Calculated properties

Within ωB97X-D3(BJ), gaseous Ti(SH)2 (name: bis(sulfanyl)titanium) is found to have a centre-to-ligand Ti–S distance of 2.319 Å and a θ(S–Ti–S) of 139 deg.
Within r2SCAN meta-GGA, the Ti-S complex formed by replacing two Cu atoms with one Ti and one S in copper (Cu) in Fm-3m (supercell size: 108 sites) is found to have a Ti–S distance in the lowest-energy configuration found of 2.40 Å.
gaseous Ti(SH)⁺ (triplet, cation of: (sulfanyl)titanium) was studied in ωB97X-D3(BJ), where its interatomic distance d(Ti-S) equals 2.252 Å.